DFT results

Q: What does r2SCAN+rVV10 give for La-substituted polar orthorhombic ZrO₂ with La on 6.25% of cation sites and 1.56% of the O sites vacant to compensate it (-1% biaxial strain relative to the polar phase's (001) plane, lowest-energy orientation for this phase, one Zr₃₀La₂O₆₃ SQS cell)?
A: The effective coordination number of La is 6.6, the d_mean(La), bond length is 2.389 angstrom, the effective coordination number of Zr is 6.6, the d_mean(Zr), bond length is 2.137 angstrom, the effective coordination number of O is 3.3 and the d_mean(O), bond length is 2.142 angstrom.